Computed values

We ran r²SCAN on Pt2LuSi2 in I4/mmm and found that its nearest neighbours (Si–Si) is 2.29 Å, its nearest neighbours (Pt–Si) is 2.44 Å and its nearest neighbours (Lu–Si) is 3.14 Å.
We ran r2SCAN+rVV10 on LiTl2SnI5 in Cmc21 and found that its nearest neighbours (Li–I) is 2.67 Å, its nearest neighbours (Sn–I) is 3.12 Å and its nearest neighbours (Tl–I) is 3.41 Å.
We ran r²SCAN on Zn9Au4Ti11 in Cmmm and found that its nearest neighbours (Zn–Zn) is 2.70 Å, its nearest neighbours (Ti–Au) is 2.73 Å, its nearest neighbours (Ti–Zn) is 2.75 Å and its nearest neighbours (Au–Zn) is 2.83 Å.
When Tm3Ru2Ge3 in Cmcm is calculated with r²SCAN, the nearest neighbours (Ru–Ge) is 2.42 Å and the nearest neighbours (Tm–Ge) is 2.90 Å.
We ran r2SCAN+rVV10 on Bi10Ca2O17 in Cm and found that its nearest neighbours (Bi–O) is 2.01 Å and its nearest neighbours (Ca–O) is 2.34 Å.
We ran r2SCAN+rVV10 on PaCeBa2S6 in P21/c and found that its nearest neighbours (Pa–S) is 2.63 Å, its nearest neighbours (Ce–S) is 2.80 Å and its nearest neighbours (Ba–S) is 3.14 Å.
We ran r²SCAN on ScPd6Al5 in Cmmm and found that its nearest neighbours (Pd–Al) is 2.60 Å and its nearest neighbours (Sc–Pd) is 2.72 Å.
We ran r2SCAN+U on orthorhombic VCuLiO4 and found that its nearest neighbours (V–O) is 1.67 Å, its nearest neighbours (Cu–O) is 1.97 Å and its nearest neighbours (Li–O) is 2.08 Å.
We ran r²SCAN on Cu2SrP2 in I4/mmm and found that its nearest neighbours (P–P) is 2.39 Å, its nearest neighbours (Cu–P) is 2.41 Å and its nearest neighbours (Sr–P) is 3.15 Å.
We ran r²SCAN on NbZrSrBaO6 in F-43m and found that its nearest neighbours (Nb–O) is 2.02 Å, its nearest neighbours (Zr–O) is 2.10 Å, its nearest neighbours (Ba–O) is 2.92 Å and its nearest neighbours (Sr–O) is 2.92 Å.
We ran r²SCAN on Co2Y2Ge2C in C2/m and found that its nearest neighbours (Co–C) is 1.76 Å, its nearest neighbours (Co–Ge) is 2.36 Å and its nearest neighbours (Y–C) is 2.58 Å.
We ran r²SCAN on Ga3PdBa3 in Cmcm and found that its nearest neighbours (Ga–Ga) is 2.48 Å, its nearest neighbours (Pd–Ga) is 2.74 Å, its nearest neighbours (Ba–Pd) is 3.08 Å and its nearest neighbours (Ba–Ga) is 3.41 Å.